Computed values

Crystal & Symmetry & Case & experimental value & Method & Remark & Work function [eV] \\
\hline
Pd2TiTe4Se2 & P3m1 & two-dimensional (2D) nanosheet, layer count 1 & - & PBE+D3(BJ) & doubtful & 5.35 \\
AgAu (11-20) & P-6m2 & thickness t = 5.7 Å & - & PBEsol & - & 4.67 \\
NiPdSi2 & - & (010) thin film, ~11 Å thick, indexed on the ordered crystal's axes, outermost Si replaced by Sn & - & RPBE & - & 4.09 \\
AlB2-type chromium diboride (11-20) & - & thickness t = 4.4 Å & CrB2 (P6/mmm): work function 3.36 eV (probably effective work function, thermionic emission) & PBEsol & - & 5.63 \\
MnP-type PdSi & Pnma & (100) surface, 8.3 Å film & - & rev-vdW-DF2 & - & 5.02 \\
BiAs (bismuth arsenide) & C2/m & (100)-oriented surface, thickness t = 7.2 Å & - & PBEsol & - & 4.41 \\
HfTiSi2 & Pmn21 & (100) surface, 3.7 Å film & - & r2SCAN & - & 4.18 \\
Al2Cu2AgNi (110) & P4mm & thickness t = 4.3 Å & - & AM05 & - & 4.53 \\
Zr3Al & Pm-3m & (111) surface, 10.1 Å film & - & r2SCAN & - & 4.10 \\
MnBi (manganese bismuth) & P6_3/mmc & (10-10)-oriented surface, thickness t = 14.9 Å & - & rev-vdW-DF2 & - & 4.52 \\
VTiTe4 & P2/m & two-dimensional (2D) nanosheet, 2-layer & - & rVV10 & - & 5.06 \\
RbC8 (rubidium graphite) & P6/mmm & (10-10)-oriented surface, thickness t = 17.1 Å & - & LDA & - & 3.29 \\